Computed values

| Formula | Space group | System | Functional | Remark | Result |
|---|---|---|---|---|---|
| (2×1)-reconstructed Si(100) surface with each dimer atom capped by one H | - | surface Si atom (bonded to 3 Si, and to In of the adsorbate; level with the adsorbate-free surface's top heavy atom) beside the adsorbed product of the step Si-H* + InMe3 → Si-InMe2* + CH4, adsorption density 0.85 nm⁻² | r2SCAN ΔSCF on r2SCAN+rVV10 geometries | its lab check passed, but had no case like this; the product may have lower forms | Si 2p3/2 XPS binding energy referred to the vacuum level of the surface before adsorption and calibrated to a single measured peak 103.71 eV; ΔEB(Si 2p3/2) relative to the substrate line -0.14 eV; Si 2p3/2 XPS shift due to initial-state effects, measured from the substrate's own peak -0.16 eV; final-state (screening) contribution to the Si 2p3/2 binding energy shift from the substrate line 0.02 eV |
| SiI₄* → SiI₃* + I* on Mo(321) | - | - | rev-vdW-DF2 | this method missed its lab check; it probably has a faster way to split; no saddle, as the path falls straight to the products; a reactant or product has no intact minimum; further bonds break past the saddle | energy of the highest point on the proposed path relative to the gas-phase reactant -5.27 eV |
| wurtzite AlN with Mg on 16.7% of the cation sites and Ta on 8.33% of the cation sites | - | (0001) film at +3% biaxial strain, one quasi-random Al36Mg8Ta4N48 cell | r2SCAN+rVV10 | this method missed its lab check | electronic dielectric constant in the basal plane 4.64; out-of-plane optical dielectric constant (parallel to c) 4.90 |
| amorphous InGaZnO4 | - | Ga atom (bonded to 4 O; 3.62 Å from the defect) at interstitial H (charge -1; as H on metal; nearest metals In at 1.9 Å, In at 1.9 Å, Ga at 2.8 Å, Ga at 2.8 Å and Zn at 3.2 Å) | LAK on r2SCAN geometries | such values missed their lab check; a learned potential made the glass; usually not the lowest form at this charge; includes a lasting rearrangement of the glass | ⁷¹Ga quadrupole coupling constant (C_Q) -14.3 MHz |
| incorporated water (one molecule, as H2O or two hydroxyls) in amorphous In-Ga-Zn-O with [In]:[Ga]:[Zn] = 1:3:6 | - | averaged over sites lining the voids | HSE06 | a learned potential made the glass; not checked against measurements, and a related check on crystals missed | energy of two hydroxyls relative to the intact molecule -0.44 eV |
| gas-phase dissociation RuCpMe(CO)2⁺ → RuCp(CO)2 + CH3⁺ | - | - | ωB97M-V//ωB97X-D3(BJ) | not checked against measurements | D(0 K) 4.37 eV |
| gaseous SiH3Br | - | name: bromosilane | ωB97M-V//ωB97X-D3(BJ) | not checked against measurements; the ion is at best metastable | adiabatic electron affinity (EA_a) -0.04 eV; anion vertical electron detachment energy (VEDE) 1.98 eV |
| Sc–O bond scission in Sc(OH)F(H₂O)-OSc(OH)₂(H₂O), a molecular model of Sc₂O₃, via acidic hydrolysis with H₃O⁺ in water | - | hydrolysis reaction, 3 additional explicit waters, etchant concentration 1 mol/L | LC-ωPBE-D3(BJ)/SMD//B3LYP-D4 | this method missed its lab check; the metal has fewer neighbors than in many solids, so may react far more easily than its film; the metal may hold too few waters; ωB97M-V's barriers on metals are below measured ones; forms with a further bridge, which can be much lower, were left out | Gibbs free energy barrier at 25 °C (largest rise from the reactants or any preceding minimum) 57.7 kJ mol⁻¹; log10 of the Eyring rate constant per bond (s⁻¹) at 25 °C and 1 M etchant 2.7 |
| gaseous NbMe4⁻ | - | triplet, anion of: tetramethylniobium | r2SCAN-D4//ωB97X-D3(BJ) | the singlet is spin-contaminated, so the true gap is probably about twice this | ΔE_elec(singlet − triplet) 0.41 eV |
| Ru at the Σ13 (431)[-111] symmetric tilt grain boundary in fcc Cu | - | one solute atom per 0.98 nm² | RPBE | only its sign in r2SCAN was checked against measurements | change in Griffith work of interfacial separation per solute atom (Rice-Wang, negative if embrittling), solute at the energetically preferred site on either fracture surface -0.01 eV |
| alpha-cristobalite SiO₂ (101) surface carrying 4.9 × 10¹⁴ single silanols/cm² | - | band of the symmetric C-H stretch of CH3 bonded to O (2 modes per cell) at the reacting site after the step O-H* + Si(nPr)(OMe)3 → O-Si(nPr)(OMe)2* + MeOH, cell covering 1.6 square nanometres | PBEsol | the product may have lower forms | avg. bond length (stretching bonds) 1.104 Å |
| (CH₃)₃CNH₂/MoSi₂(10-11) (hexagonal phase, Si termination) | - | - | optB88-vdW//rev-vdW-DF2 | the same calculation in rev-vdW-DF2 missed its lab check on binding energies | harmonic Gibbs free energy of adsorption at 10 Pa and 200 °C 0.10 eV; harmonic Gibbs free energy of adsorption at 10 Pa and 300 °C 0.37 eV; harmonic Gibbs free energy of adsorption at 10 Pa and 400 °C 0.63 eV |
| (110)//(001) interphase boundary between BCC Mo and C49-structured ZrSi₂ | - | stacking from bottom to top, 12:3 coincidence cell, strain ≤ 1.9%, close-packed rows rotated by 17° from one crystal to the next | RPBE | the same calculation in r2SCAN missed its lab check; an idealized interface | W_adh, ZrSi₂ on Mo 3.02 J/m^2 |
| gaseous W(CO)3⁺ | - | cation of: tricarbonyltungsten | ωB97M-V//ωB97X-D3(BJ) | - | ground-state spin multiplicity (2S + 1) 2 |
| near-interface As_In in an Al₂O₃/InAs(001) stack with an In-terminated InAs surface | - | 6.8 Å into the InAs from interface 1, the upper cation-terminated (001) face of InAs against Al2O3, at a site bonded to 4 As | HISS | one site in one model; shallow levels aren't counted | lowest-energy charge state with the Fermi level at the InAs valence band edge 2 e; equilibrium charge state with EF at the conduction band edge of InAs 1 e |
| amorphous In-Ga-Zn oxide (In:Ga:Zn = 2:1:1) | - | Zn atom (bonded to 4 O; to 5 O without the defect; 2.01 Å from the defect) at an O vacancy holding two H (charge +2; as one H on metal and a hydroxyl; the missing O was bonded to 1 In, 1 Ga and 2 Zn; nearest metals In at 1.8 Å, Zn at 2.0 Å, Zn at 2.2 Å, Ga at 2.4 Å and Zn at 3.6 Å) | HSE06 on r2SCAN geometries | such values missed their lab check; a learned potential made the glass | C_Q (e²qQ/h) of ⁶⁷Zn -17.6 MHz |
| rutile cell of 8 TiO₂ formula units in which tin replaces 1 of the titanium atoms | - | (001) film, +2% biaxial strain, space group P-1, ideal rutile axes with a ≤ b | LDA | the same calculation in r2SCAN+rVV10 missed its lab check; functionals disagree on whether it's polar; r2SCAN+rVV10 missed a lab check of how strain shifts anatase's soft mode; undoped rutile TiO2 comes out much too soft | frequency of the soft mode polarized along a 21 cm-1; soft-mode wavenumber along b 21 cm-1; soft-mode frequency along the c axis 21 cm-1; soft-mode dielectric strength normalised to the sum over all polar phonons (E ∥ a) 0.74; soft-mode fraction of the ionic dielectric constant along b 0.83; soft-mode fraction of the ionic dielectric tensor component ε_ion,cc 0.20 |
| adsorbate-free W (110) facet | - | surface W atom (bonded to H and 10 W; level with the adsorbate-free surface's top heavy atom; one of 6 alike) beside reacted GeH4 (split into GeH (on W) and 3 × H (on W)), adsorption density 0.88 nm⁻² | RPBE ΔSCF on r2SCAN+rVV10 geometries | its lab check passed, but had no case like this; other products may be lower | W 4f7/2 XPS peak position on a Fermi-referenced binding-energy scale calibrated with one measured line 31.20 eV; ΔEB(W 4f7/2) relative to the substrate line -0.19 eV |
| freestanding Al₂O₃ thin film with (100) surfaces and 6 cation layers derived from the bulk θ structure (C2/m) | - | indexed on a 11.8 × 2.9 × 5.6 Å cell, 2×1 cell, with 1 × (O replaced by 2 F) on each face per 33 Å² cell | one-shot HSE06 on r2SCAN+rVV10 orbitals and geometries | not checked against measurements; the k-mesh can miss a band edge | EA (bulk band edge, mean of both faces) 3.68 eV |
| Mn at the Σ7 (321)[-111] symmetric tilt grain boundary in fcc Ir | - | substituting for Ir, 3.62 solute atoms per nm² | PBEsol + Landauer transport | the same calculation in r2SCAN missed its lab check on pure metals' clean boundaries; what a magnetic solute adds depends strongly on the functional; may not be converged | spin-resolved specific resistance (spin up) 1.58 fΩ m²; spin-down RA product 1.77 fΩ m² |
| the gas-phase ion-pair formation e⁻ + TaCl5(NCMe) → TaCl5⁻ + MeCN⁺ + e⁻ | - | NCMe: acetonitrile | ωB97M-V//ωB97X-D3(BJ) | not checked against measurements | reaction threshold energy from thermochemistry at 0 K 9.99 eV |
| bare (0001) face of ruthenium | - | reaction Ru(EtCp)2 → C14H17Ru* + H* (by C-H scission; Ru(EtCp)2 = bis(ethylcyclopentadienyl)ruthenium) at a full inhibitor layer of trimethoxy(propyl)silane (bound by Si(nPr)(OMe)3 → SiC6H15O3* + ½ H2; 1.9 per nm²), cell footprint 1.57 nm² | r2SCAN+rVV10 | not checked against measurements; an unconfirmed saddle | apparent barrier (transition state vs. separated reactants) 1.05 eV; ETS − EIS, with the adsorbed state as initial state (IS) 1.90 eV; shift of the transition-state energy by the inhibitor, inhibited less uninhibited surface, each at its best site 3.34 eV |
| LuPt₂Si₂ | I4/mmm, #139 | - | RPBE | not checked against measurements; the phonons aren't converged; the lattice has imaginary phonons at 295 K in one or more functionals | product of bulk resistivity and electron mean free path for current along a, with constant mean free path 12.6 ×10⁻¹⁶ Ω m²; c-axis ρ₀λ figure of merit in the constant-mean-free-path approximation 9.56 ×10⁻¹⁶ Ω m²; direction-averaged ρ₀λ product (constant mean free path approximation) 11.4 ×10⁻¹⁶ Ω m² |
| amorphous InGaZnO_x (In/Ga/Zn molar ratio 5/1/6) | - | O atom (neighbours Zn at 1.93 Å (which has 4 O), In at 2.07 Å (5 O), In at 2.12 Å (5 O)), defect-free, melt-quenched sample 4 | LAK ΔSCF on r2SCAN geometries | not checked against measurements; a learned potential made the glass | core-electron binding energy shift ΔCEBE of O 1s from the O mean in the defect-free film -0.10 eV |
| organosilicate glass (SiCOH) with one methyl group to each Si (modelled as Si22C22O33H66) | - | one CO2 molecule, at one cell's bottleneck, centred 1.13 Å from the nearest atom of the undisturbed glass, closest contact O to H 2.30 Å, at the transition state | r2SCAN+rVV10 | the glass is a bond-switching model | 7th highest harmonic normal-mode frequency of the gas species with the glass network fixed 130 cm-1; 8th highest harmonic normal-mode frequency of the gas species with the glass network fixed 90 cm-1 |
| H transfer from adsorbed CHNH₂ to the Ni/Si-terminated NiSi(010) surface (unit cell with b < a < c) to give CNH₂* and H* | - | - | r2SCAN+rVV10//rev-vdW-DF2 | not checked against measurements | ΔE_rxn (species adsorbed separately) 0.22 eV |
| 8-formula-unit SrTiO₃ perovskite supercell with 4 Ca substituted for Sr | - | one quasi-random cell, (001) film at -3% biaxial strain, space group P42mc | r2SCAN+rVV10 | not checked against measurements; for one orientation of the dopants | avg. in-plane stress (tensile +, compressive −) -6.1 GPa |
| hydrogenated amorphous silicon carbide (SiC:H) with 42% H (modelled as Si40C44H60) | - | reaction Si-H + NH3 → Si-NH2 + H2 of one molecule with one Si-H bond, at one 1.48 Å bond picked as typical, with the attacked Si bonded to 1 H, 1 C and 2 Si, and the leaving H to 1 Si | r2SCAN+rVV10 | the glass is a bond-switching model; a higher saddle may lie on the way | ZPE(TS) − ZPE(free gas) − ZPE(empty glass) 0.01 eV |
| wurtzite GaN with 25% Nd on the cation sublattice | - | zero stress, one Ga₃₆Nd₁₂N₄₈ special quasirandom structure (SQS), single-domain | r2SCAN+rVV10 | not checked against measurements | piezoelectric stress coefficient e33 1.15 C/m²; piezoelectric stress coefficient e31 -0.64 C/m²; piezoelectric stress coefficient e15 -0.43 C/m²; e31,f piezoelectric coefficient of a substrate-clamped film -1.12 C/m² |
| gas-phase dissociative ionization e⁻ + Ta(NEt)H3 → Ta(NEt)H2⁺ + H + 2 e⁻ | - | - | ωB97M-V//ωB97X-D3(BJ) | not checked against measurements | reaction threshold energy from thermochemistry at 0 K 10.48 eV |
| P63mc phase of GaN incorporating 2.7×10²¹ Ge atoms per cm³ in place of 6.25% of its N atoms | - | non-SOC calculation, ordered array of neutral impurities, host at its undoped r2SCAN lattice constants | LAK on r2SCAN geometries | not checked against measurements; the valence band edge is ill-defined | computed mean energy of the lowest minority-spin Ge p level in the gap (above the valence band edge) 0.63 eV; computed bottom of the lowest minority-spin Ge p level in the gap (above the valence band edge) -0.18 eV; computed top of the lowest minority-spin Ge p level in the gap (above the valence band edge) 1.12 eV; filling of the lowest minority-spin Ge p level in the gap 100 %; share on Ge of the lowest minority-spin Ge p level in the gap 31 % |
| wet chemical oxidation of the Si-Si bond in silicon (cluster model Si(OH)₂F-SiH₃) by aqueous HO₂⁻ | - | 3 extra explicit H2O, [etchant] = 1 M, multistep oxidation pathway | LC-ωPBE-D3(BJ)/SMD//B3LYP-D4 | this method missed its lab check | Gibbs free energy barrier at 25 °C (largest rise from the reactants or any preceding minimum) 56.2 kJ mol⁻¹; log10 of the Eyring rate constant per bond (s⁻¹) at 25 °C and 1 M etchant 2.9 |